DFT results

G₀W₀@r2SCAN run on monoclinic K2TiHF7 (space group P2_1/m) finished: calculated G0W0 quasiparticle gap used in the ionisation rate calculation = 9.63 eV, G_0W_0 lifetime τ_e at E − E_CBM = 15 eV = 8.66 fs